Calculated properties

DFT (r2SCAN) predicts that BaNiCu2 (space group R3m) has an E_form of -0.01 eV/atom.
hybrid DFT (HSE06) predicts that BaTa2Se6 (space group No. 12) has an E_form of -1.04 eV/atom.
DFT (r2SCAN) predicts that Nb2CrRuN2 (space group P4mm) has an E_form of -0.75 eV/atom.
DFT (LDA) gives K3NaAu2Bi2 (space group No. 6) (remark: doubtful: it includes the strain energy of another functional's geometry) an E_form of -0.39 eV/atom.
Experiment gives V3B2 (P4/mbm) a formation enthalpy of -303.76 kJ/mol (298 K). PET-OMat-S (machine-learned potential) predicts that V3B2 (space group No. 127) has an E_form of -0.71 eV/atom.
SevenNet-0+D3(BJ) (machine-learned potential) gives Cu4Ge2SeS5 (space group No. 1) an E_form of -0.35 eV/atom.
Measurements on Bi2Te3 (R-3m) find a formation enthalpy of -78.24 kJ/mol, or -0.1622 eV/atom (298 K). rev-vdW-DF2 gives Bi2Te3 (space group No. 62) an E_form of -0.17 eV/atom.
LAK gives CGeSi3 (space group Imm2) (remark: doubtful: it includes the strain energy of another functional's geometry) an E_form of 0.24 eV/atom.
PET-OMat-S (machine-learned potential) gives Ta3MoW4B4 (space group No. 38) an E_form of -0.41 eV/atom.
DFT (LDA) predicts that HfTiTa2Pt2S12 (space group No. 1) (remark: doubtful: it includes the strain energy of another functional's geometry) has an E_form of -1.13 eV/atom.
MACE-MPA-0 (machine-learned potential) gives Pb7S5SeTe (space group No. 44) an E_form of -0.51 eV/atom.
PET-MAD-S 1.6 (machine-learned potential) gives Os4Sb4TeS3 (space group P1) an E_form of -0.25 eV/atom.